Computed values

According to MACE-MPA-0 (machine-learned potential), ZnSiN2 (R3m) (on the lattice of ZnGeN2) (remark: without LO-TO splitting) has a highest Γ-point phonon frequency of 878 cm⁻¹.
According to SevenNet-l3i5 (machine-learned potential), tetragonal BaSrRu₂O₆ (P4/mmm) (remark: without LO-TO splitting) has a highest Γ-point phonon frequency of 532 cm⁻¹.
At the PBE level, tetragonal YInN₂ (P4/nmm) (biaxially strained by +1.5% in the (001) plane) (remark: without LO-TO splitting) shows a highest Γ-point phonon frequency of 601 cm⁻¹.
At the MACE-MPA-0 (machine-learned potential) level, rhombohedral ScGaN₂ (R3m) (at the lattice parameters of InGaN₂) (remark: without LO-TO splitting) shows a highest Γ-point phonon frequency of 535 cm⁻¹.